Simulation summary

[rev-vdW-DF2//r²SCAN+rVV10] ZnF2(110), ligand transfer F* + HCOOH → HCOO* + HF, which hands HCOO to a top Zn atom (originally bonded to 5 F), 1.65 nm² cell (remark: not checked against measurements; the product has a lower form): reaction energy from the separated reactants to the separated products = -0.12 eV, reaction energy of the product desorption step = 0.55 eV
[rev-vdW-DF2] the reaction CH3C(CH)OH* → CH3C(CH)O* + H* on Al-terminated NiAl(100) (remark: not checked against measurements): reaction energy for separately adsorbed reactants and products = -1.62 eV
[RPBE//r²SCAN+rVV10] otherwise clean GaAs(110), reaction CH3* + H* → CH4(g) (recombinative desorption) at two top atoms that face each other across a trough (Ga-CH3 and As-H), 1.35 nm² cell (remark: not checked against measurements): net reaction energy to the desorbed, separated products = -1.08 eV, reaction energy to the adsorbed products, before desorption = -0.94 eV, E_des (product) = -0.15 eV
[r²SCAN+rVV10//rev-vdW-DF2] SiH2Cl2* → SiH2Cl* + Cl* (MnP-type RhSi(011), b < a < c, Si-terminated, precovered with 12.6 Si nm⁻²), supercell area of 1.58 nm² (remark: not checked against measurements; the surface itself rearranges; the search may have missed a lower arrangement of the layer): reaction energy for separately adsorbed reactants and products = -0.83 eV
[RPBE//r²SCAN+rVV10] Ge(111):H (1 H per top Ge), etch step (*Ge)3GeH + F(g) → (*Ge)3Ge• + HF(g) (F• taking H), cell area 1.25 nm² (remark: not checked against measurements; a state is metallic, and so sensitive to the k-mesh): E(adsorbed products) − E(separated reactants) = -3.13 eV, energy required to desorb the volatile reaction product = 0.13 eV
[r²SCAN+rVV10//rev-vdW-DF2] SiH3N(CH3)2(a) → SiH2N(CH3)2(a) + H(a) on CoSi2(110)-Co/Si (remark: not checked against measurements; an adsorbed state has a lower form, perhaps behind a barrier): reaction energy for separately adsorbed reactants and products = -0.95 eV
[r²SCAN on r²SCAN+rVV10 geometries] In2O3 glass, reaction In-O + H2 → In-H + H-O of one molecule with one In-O bond, one representative scissile bond (2.24 Å), attacked In centre bound to 6 O, leaving-group O bound to 4 In at 97°, 99° and 111° to the scissile bond (remark: the same calculation in r2SCAN+rVV10 missed its lab check on reaction energies; a learned potential made the glass; other bonds change too; the search is unsure in glasses with a metal; reducing the cations instead may be far more favourable): ΔE_rxn (vs. free molecule + empty glass, negative = favourable) = 1.01 eV
[rev-vdW-DF2] Hf(NH3)Br2(a) → Hf(NH2)Br2(a) + H(a) on HfN(100)-Hf/N (remark: this method puts whole depositions too far uphill): reaction energy for separately adsorbed reactants and products = -1.03 eV
[RPBE//r²SCAN+rVV10] pristine monoclinic ZrO2(-111), etch step *ZrCl + *O + HCl(g) → *ZrCl-Cl + *O-H, where Cl is shared with Zr (HCl splitting its H-Cl bond; once the site has reacted with 1 HCl), 1.33 nm² supercell (remark: not checked against measurements): energy of the product relative to the separated reactants = 0.11 eV
[HSE06-D3(BJ)//r²SCAN+rVV10] clean α-Al2O3(1-102) surface, etch step *AlCl + HCl(g) → *AlCl-Cl + H (on 1 O) (HCl splitting its H-Cl bond; once the site has reacted with 1 HCl), cell area 1.22 nm² (remark: not checked against measurements; other bonds change too): energy change on forming the product from the separated reactants = -1.38 eV
[RPBE//rev-vdW-DF2] reaction Zr(C2H5)Cp2Cl* → ZrCp2Cl* + C2H5* on Al-terminated D023-ZrAl3(110) (remark: this method puts whole depositions too far uphill): reaction energy for separately adsorbed reactants and products = -0.45 eV
[RPBE//rev-vdW-DF2] surface reaction AlCl4* → AlCl3* + Cl* over θ-CuAl2(101) (Al/Cu termination) (remark: this method puts whole depositions too far uphill): reaction energy for separately adsorbed reactants and products = -0.49 eV
[rev-vdW-DF2] *H2O → *OH + *H on Ni2Al3(10-11) (Al-terminated) (remark: not checked against measurements): reaction energy for separately adsorbed reactants and products = -1.53 eV
[optB88-vdW//rev-vdW-DF2] CH3CCHC(CH3)O* → CH3C(O)CHCCH2* + H* on Al/Cu-terminated η2-CuAl(001) (axes b < c < a) (remark: not checked against measurements): reaction energy for separately adsorbed reactants and products = -0.01 eV
[HSE06-D3(BJ)//r²SCAN+rVV10] hydroxylated rutile SnO2(110), with 4.7 terminal OH and 4.7 bridging OH per nm², reaction O-H* + SnMe(NMe2)3 → O-Sn(NMe2)3* + CH4 (first ligand exchange), 1.29 nm² cell (remark: not checked against measurements; other bonds change too; sensitive to the slab's thickness): reaction energy from separated reactants to separated products = -1.94 eV, reaction energy to the adsorbed product state, referenced to the separated reactants, before desorption = -2.19 eV, E_des (product) = 0.24 eV
[optB88-vdW//rev-vdW-DF2] the reaction SiH3CH3* → CH3* + SiH3* on Ni-terminated δ-Ni2Si(100) (axes b < a < c) precovered with 7.6 CH3 per nm², 1.05 nm² cell (remark: not checked against measurements; the layer rearranges into a higher form than its reference, and a lower one may exist; the search may have missed a lower arrangement of the layer): reaction energy for separately adsorbed reactants and products = 1.48 eV
[RPBE//r²SCAN+rVV10] Si(111):Cl, reaction BH3(g) + Cl* → BH2* + HCl(g) (exchange with a surface group; the two bonds swap partners) at a surface Si atom, 1.15 nm² supercell (remark: not checked against measurements): reaction energy from separated reactants to separated products = 0.57 eV
[rev-vdW-DF2//r²SCAN+rVV10] GaN(10-10), with one OH on each top Ga and one H on each top N, etch step *Ga + *NH + HF(g) + H2O(g) → *Ga-F + *NH-H + H2O(g) (HF splitting its H-F bond over Ga and NH, with H2O as the proton's relay), 0.99 nm² cell (remark: not checked against measurements; other bonds change too): reaction energy from separated reactants to separated products = -0.79 eV, E(adsorbed products) − E(separated reactants) = -1.43 eV, energy required to desorb the volatile reaction product = 0.64 eV
[rev-vdW-DF2] SiH3CH3* → SiH2CH3* + H* on Si-terminated C54-TiSi2(111) (8.8 preadsorbed Si/nm²), supercell area of 1.36 nm² (remark: not checked against measurements): reaction energy for separately adsorbed reactants and products = -0.61 eV
[HSE06-D3(BJ)//r²SCAN+rVV10] otherwise H-terminated InN(0001), reaction N2H4(g) + CH3* → N2H3* + CH4(g) (exchange with a surface group; the molecule's H atom bonds to the surface group's C atom, and the rest of the molecule stays on the surface) at a surface In atom, H-covered to 0.75 monolayer, next to an H-covered In, 1.30 nm² periodic surface cell (remark: not checked against measurements; its electronic state is in doubt): reaction energy from separated reactants to separated products = -0.40 eV, E_des (product) = 0.14 eV
[rev-vdW-DF2] rearrangement cyclo[C(CF3)CHC(CF3)OSiHO]* → SiHOC(CF3)(CHC(CF3)(O))* on Ir (111) (remark: not checked against measurements): reaction energy for separately adsorbed reactants and products = 0.48 eV
[optB88-vdW//rev-vdW-DF2] reaction SiHCl3* → SiHCl2* + Cl* on Si-terminated IrSi(011) (axes b < a < c) precovered with 5.1 F per nm², supercell area of 1.57 nm² (remark: not checked against measurements): reaction energy for separately adsorbed reactants and products = -0.54 eV
[r²SCAN+rVV10//rev-vdW-DF2] chlorine transfer from adsorbed SiCl2I2 to the Si-terminated HfSi(210) surface (b < c < a setting) to form adsorbed SiClI2 (remark: not checked against measurements; a pose with a barely broken bond is lower): reaction energy for separately adsorbed reactants and products = -1.23 eV
[r²SCAN+rVV10//rev-vdW-DF2] the reaction Si2H6* → 2 SiH3* on Si-terminated tetragonal MoSi2(112) precovered with 4.0 N(CH3)2 per nm², 1.24 nm² cell (remark: not checked against measurements; an adsorbed state may be short-lived): reaction energy for separately adsorbed reactants and products = -0.48 eV
[r²SCAN on r²SCAN+rVV10 geometries] GeSe glass, reaction Ge-Ge + HF → Ge-F + H-Ge of one molecule with one Ge-Ge bond, lowest of all such bonds tested (remark: the same calculation in r2SCAN+rVV10 missed its lab check on reaction energies; a learned potential made the glass): ΔE_rxn (vs. free molecule + empty glass, negative = favourable) = -0.13 eV
[HSE06-D3(BJ)//r²SCAN+rVV10] 4H-SiC(0001) slab whose top-layer Si atoms are each capped with a single H, etch step (*C)2SiF2 + HF(g) + H2O(g) → (*C)SiF3 + *CH + H2O(g) (HF breaking the Si-C back bond, with H2O as the proton's relay; once the site has reacted with 1 HF), cell area 0.98 nm² (remark: not checked against measurements; on the hexagonally stacked one of this polytype's two terraces; other bonds change too): reaction energy from separated reactants to separated products = -0.49 eV, E(adsorbed products) − E(separated reactants) = -0.63 eV
[r²SCAN+rVV10//rev-vdW-DF2] the reaction CHC(O)CHCC* → CHCCHCC* + O* on Al/Ru-terminated RuAl(110) (remark: not checked against measurements; the slab's lower magnetic state isn't used): reaction energy for separately adsorbed reactants and products = -1.04 eV
[RPBE//rev-vdW-DF2] N2O* dissociation to N2* + O* on CH2CHCH2/Rh(111) with 3.0 CH2CHCH2 species/nm², supercell area of 1.01 nm² (remark: not checked against measurements): reaction energy for separately adsorbed reactants and products = -2.36 eV
[r²SCAN+rVV10//rev-vdW-DF2] AlH(CH3)2* dissociation to Al(CH3)2* and H* on the Al/Co-terminated CoAl(110) surface at a preadsorbed Al coverage of 14.3 nm⁻², supercell area of 0.91 nm² (remark: this method puts whole depositions too far uphill; it may split as it lands; an adsorbed state may be short-lived; the slab's lower magnetic state isn't used): reaction energy for separately adsorbed reactants and products = 0.23 eV
[RPBE//r²SCAN+rVV10] α-cristobalite SiO2(101) with 4.9 single silanols per nm², reaction O-InMe(dmp)* + O3 → O-In(dmp)(OOOMe)* (oxidant's insertion; following O-H* + InMe2(dmp) → O-InMe(dmp)* + CH4; the grafted In is bonded to one O of the surface; dmp = 3-dimethylaminopropyl), 1.63 nm² cell (remark: not checked against measurements): E(product) − E(separated reactants) = -2.29 eV
[ωB97M-V//r²SCAN+rVV10] fluorine-terminated m-HfO2(-111) with a F surface density of 18.3 nm⁻², ligand transfer F* + Al(CH3)3 → CH3* + AlF(CH3)2, which hands CH3 to a top Hf atom (originally bonded to 5 F and 3 O; already with 1 CH3 in place of as many F), 1.31 nm² supercell (remark: not checked against measurements; a surface atom is also pulled from its site; the starting surface has a lower form; the surface is metastable, as it has a lower form): reaction energy to the adsorbed products, referenced to the separated reactants, excluding desorption = -1.44 eV
[r²SCAN+rVV10//rev-vdW-DF2] the reaction SiH3CH3* → SiH2CH3* + H* on Co/Si-terminated CoSi(100) precovered with 3.2 Me-amd per nm², 1.56 nm² cell, Me-amd: N,N'-dimethylacetamidinate (remark: not checked against measurements; it may split as it lands; the layer rearranges into a lower form than its reference; the layer has a lower arrangement that the search missed; the slab's lower magnetic state isn't used): reaction energy for separately adsorbed reactants and products = -0.12 eV